According to MACE-MPA-0 (machine-learned potential), Hf5Mg [No. 123] has a G_H of 37.64 GPa, an E_Hill of 98.85 GPa, an elastic stiffness coefficient c11 of 161.0 GPa, an elastic stiffness coefficient c12 of 41.31 GPa, an elastic stiffness coefficient c13 of 73.34 GPa and an elastic stiffness coefficient c33 of 101.5 GPa.

According to DFT (PBEsol), Mo2RuIr5Al4 [No. 139] (+1.6% uniaxial strain along [100], other dimensions held) has a min. optical phonon freq. at Γ (imag. as negative) of 97.85 cm⁻¹.

According to PET-OMat-S (machine-learned potential), LaGe5 [Immm] (+0.75% biaxial strain in the (100) plane) has a strain-induced change in total energy of 0.783 meV/atom and a mean in-plane normal stress in the tension-positive convention of 0.799 GPa.

According to SevenNet-0 (machine-learned potential), BaLaTe2 [No. 166] has a min. optical phonon freq. at Γ (imag. as negative) of 56.80 cm⁻¹.